Simulation summary

r²SCAN+rVV10//rev-vdW-DF2 gives the reaction IrCp(CO)* → Ir(Cp)* + CO* on Ir(100) (remark: this method puts whole depositions too far uphill; an adsorbate's ring lies on the surface, and has nearly left its metal) a reaction energy (each species adsorbed separately) of -0.38 eV.

r²SCAN+rVV10//rev-vdW-DF2 gives SiHI2* → SiI2* + H* on Si/Ti-terminated Ti5Si3(0001) (remark: not checked against measurements; run without spin, with rev-vdW-DF2's change with spin added; the program warned about an electronic state) a reaction energy (each species adsorbed separately) of -0.94 eV.

r²SCAN+rVV10 predicts that the reaction O-H* + Ta(NtBu)(NMe2)3 → O-Ta(NtBu)(NMe2)2* + HNMe2 (first ligand exchange) on hydroxylated α-Al2O3(0001), with 15.3 bridging OH per nm² (1.37 nm² cell) (remark: not checked against measurements; other bonds change too) has a reaction energy (from the separated reactants to the separated products) of -1.57 eV.

r²SCAN+rVV10 predicts that the reaction Si-H + H2 → Si-H + H2 of one molecule with one Si-H bond in hydrogenated a-SiCN containing 21 atom % H (Si46N32C26H28 supercell) (at one 1.46 Å bond picked as typical, with the attacked Si bonded to 1 H and 3 N, and the leaving H to 1 Si) (remark: this method missed its lab check on reaction energies; the glass is a bond-switching model; this glass's gap and easiest reactions may be those of defects; an exchange, so it measures only a rearrangement of the glass) has a reaction energy (from the free gas and the empty glass, with the by-product removed to the gas, negative if favourable) of 0.00 eV.

RPBE//rev-vdW-DF2 gives Si3H8* → SiH3SiHSiH3* + H*, Co/Si-terminated CoSi(100), 0.6 iPr-dad nm⁻² precoverage (1.56 nm² cell, iPr-dad: 1,4-diisopropyl-1,4-diazabutadiene) (remark: not checked against measurements; an adsorbate has partly split; an adsorbed state may be short-lived; it may split as it lands) a reaction energy (each species adsorbed separately) of -0.46 eV.

r²SCAN+rVV10//rev-vdW-DF2 predicts that the (CH3)2NNH2* fragmentation step giving N(CH3)2* + NH2* on an Pt(111) slab (remark: not checked against measurements) has a reaction energy (each species adsorbed separately) of -0.56 eV.

optB88-vdW//rev-vdW-DF2 gives the reaction Ru(Me-amd)2(CO)2* → Ru(Me-amd)2(CO)* + CO* on Ru(0001) (Me-amd: N,N'-dimethylacetamidinate) (remark: this method puts whole depositions too far uphill) a reaction energy (each species adsorbed separately) of -0.28 eV.

ωB97M-V//r²SCAN+rVV10 predicts that the ligand transfer F* + SiCl4 → Cl* + SiFCl3, which hands Cl to a top Zr atom (originally bonded to 6 F; already with 2 Cl in place of as many F) on (100) surface of β-ZrF4 (1.54 nm² cell) (remark: not checked against measurements; other bonds change too) has a reaction energy (from the separated reactants to the separated products) of -0.21 eV.